DFT results

1. OH-terminated amorphous SiO₂ (4.1 OH nm⁻²), (cyclopentadienyl)tris(dimethylamido)hafnium adsorbed on a full inhibitor layer of CF3COOH (bound by CF3COOH + OH* → C2O2F3* + H2O; 3.4 per nm²), 1.45 nm² surface unit cell: r²SCAN+rVV10 (remark: one patch of a glass that a learned potential made; the adsorbed precursor has a lower state, perhaps behind a barrier; the slab has a lower form) net Bader charge of the adsorbed molecule 0.06 e